Simulation summary

r²SCAN+rVV10 run on RbTl2InCl6 in R-3 finished: Rb 4p orbital occupancy per atom = 6.0, rubidium 4p band centre (filled states only, valence band top at zero) = -8.89 eV, Tl 6s orbital occupancy per atom = 1.9, thallium 6s band centre (filled states only, valence band top at zero) = -2.80 eV, Tl 6p orbital occupancy per atom = 0.7, In 5s orbital occupancy per atom = 0.8
r²SCAN+rVV10 run on Cu2ScSb2O4Se2 in I4/mmm finished: ρ × λ (worst axis) = 430 ×10⁻¹⁶ Ω m²
r²SCAN+rVV10 run on RbPbInCl6 in P-31c finished: elastic shear modulus = 4.5 GPa, Young's modulus E = 12.3 GPa, Poisson's ratio σ = 0.37, ρ = 3.51 g/cm³, bulk modulus of elasticity = 12.1 GPa, universal elastic anisotropy index = 5.2
r²SCAN run on Cs3Ga3V4O16 in P-1 finished: nearest-neighbour bond length d(V–O) = 1.62 Å, nearest-neighbour bond length d(Ga–O) = 1.86 Å, nearest-neighbour bond length d(Cs–O) = 2.95 Å